{"compound": "O vacancy near the monoclinic-ZrO₂(001)/amorphous-SiO₂ interface", "system": "interface 2 + 0.8 Å into m-ZrO₂, 2 zirconium neighbours", "method": "HSE06", "remark": "one site in one model; this method missed its lab check", "isotropic HFCC (91Zr) of the atom with the largest spin population, charge state +1 [MHz]": -297.3}
{"compound": "O vacancy close to the o-Hf₀.₅Zr₀.₅O₂(100)/a-Al₂O₃ heterointerface", "system": "distance from interface 1 into o-Hf₀.₅Zr₀.₅O₂: 2.1 Å, site bonded to 2 hafnium and 1 zirconium atoms", "method": "HSE06", "remark": "one site in one model; this method missed its lab check", "isotropic HFCC (91Zr) of the atom with the largest spin population, charge state -1 [MHz]": 16.0}